Formula & Symmetry & Method & Result \\
\hline
YRh4In & F-43m & r²SCAN & incompressibility 175 GPa \\
K2B12H12 & Fm-3 & r²SCAN shifted to the HSE06 gap & long-wavelength refractive index 1.70; high-frequency dielectric constant ε_∞ 2.88; real refractive index (589 nm) 1.72; Abbe no. 42; photon energy at which the direct absorption coefficient reaches 1 μm⁻¹ 7.40 eV; theoretical absorption onset energy minus bandgap 0.58 eV \\